{"compound": "SnS2 (0001) on top of La4Ti3O12 (0001)", "method": "r²SCAN+rVV10 with HSE06 band edges", "Ev(SnS2) - Ev(La4Ti3O12) [eV]": -1.02, "Ec(SnS2) - Ec(La4Ti3O12) [eV]": -3.24}